First-principles data

At the DFT (PBEsol) level, Co substituting for Pt in MnFePtNi5 (space group Immm) (1 in 4) shows a cell length a of 5.025 Å, a lattice constant b of 5.028 Å, a length of lattice vector c of 7.122 Å, a mean dopant–neighbour distance over the 12 closest atoms of 2.467 Å and a volume change per atom of -1.685 %.
At the PBE+D3(BJ) level, 2H-molybdenum disulphide (at a (0001) biaxial strain of +1.5%) shows a cell length a of 3.195 Å and a length of lattice vector c of 12.01 Å. As measured, unstrained MoS2 (hexagonal P63/mmc) has a = 3.15, c = 12.39 Å.
According to DFT (LDA), a Nb dopant on a Hf site in lithium hafnate (space group C2/m) (with 25% niobium) has a cell length a of 9.307 Å, a lattice constant b of 4.114 Å, a length of lattice vector c of 3.142 Å, a mean dopant–neighbour distance over the 6 closest atoms of 2.033 Å and a volume change per atom of -0.856 %.
According to DFT (LDA), ordered InP₀.₄As₀.₄Sb₀.₂ (space group Cm) has a cell length a of 7.393 Å, a lattice constant b of 4.268 Å and a length of lattice vector c of 17.65 Å.
At the DFT (PBE) level, TaWO₄ (space group Cmmm) shows a cell length a of 7.054 Å, a lattice constant b of 7.098 Å, a length of lattice vector c of 2.789 Å, a density ρ of 10.20 g/cm³, a ⟨d_NN⟩ of 2.011 Å and a minimum interatomic distance of 1.989 Å.
According to DFT (PBE), fluorite-type AuIn₂ has a cell length a of 6.689 Å, a density ρ of 9.468 g/cm³, a ⟨d_NN⟩ of 2.896 Å and a minimum interatomic distance of 2.896 Å. Experimentally, it has a = 6.502 Å (fluorite) and a density of 10.3 g/cm³.
According to DFT (PBEsol), an O dopant on a N site (next to 3 Ge) in ordered Ge₁.₅Si₁.₅N₄ (space group P-6) (with 6.25% oxygen) has a cell length a of 7.901 Å, a length of lattice vector c of 2.998 Å, a mean dopant–neighbour distance over the 3 closest atoms of 1.924 Å and a volume change per atom of 1.739 %.
According to PBE+D3(BJ), ordered In₀.₇₅Ga₀.₂₅Te (space group P3m1) has a cell length a of 4.261 Å and a length of lattice vector c of 17.16 Å.
According to DFT (r2SCAN), a Nb dopant on a Ti site in osbornite (titanium nitride) (with 6.25% niobium) has a cell length a of 4.252 Å, a mean dopant–neighbour distance over the 6 closest atoms of 2.170 Å and a volume change per atom of 0.859 %.
According to DFT (PBE), Ba₂TiSnO₆ (space group P4/mmm) has a cell length a of 5.792 Å, a length of lattice vector c of 4.115 Å, a density ρ of 6.462 g/cm³, a ⟨d_NN⟩ of 2.194 Å and an average distance from Ba to its 12 nearest neighbors of 2.901 Å.
At the DFT (PBEsol) level, PtPdGe₂ (space group Pmc2₁) shows a cell length a of 3.643 Å, a lattice constant b of 6.141 Å, a length of lattice vector c of 5.713 Å, a density ρ of 11.61 g/cm³, a ⟨d_NN⟩ of 2.484 Å and a minimum interatomic distance of 2.473 Å.
According to DFT (PBEsol), Ge substituting for As in SrAg4AsSb (space group R3m) (1 in 4) has a cell length a of 4.596 Å, a length of lattice vector c of 24.52 Å, a mean dopant–neighbour distance over the 4 closest atoms of 2.675 Å and a volume change per atom of 0.233 %.